Within SOGGA, Ta2Se3Te (P-6m2) is found to have a mean density of states in a window of roughly ±0.4 eV centred on E_F of 0.740 states/eV per atom.
Within r2SCAN meta-GGA, the (11-20) La2Pt3NiIn2 surface (P3m1) (t_film = 6.9 Å) is found to have a ⟨d_NN⟩ of 2.719 angstrom, a film thickness (nucleus to nucleus) of 4.970 angstrom and a minimum atomic pair distance r_min of 2.551 angstrom.
Within DFT (PBEsol), Ag2ZnF5 (Cmcm) is found to have a θ_D from elastic constants of 198.0 K.
Within DFT-LDA, a sheet of WMo3Se4Te4 (Cm) (3 layers) (remark: doubtful) is found to have a CBM depth below vacuum of 5.29 eV.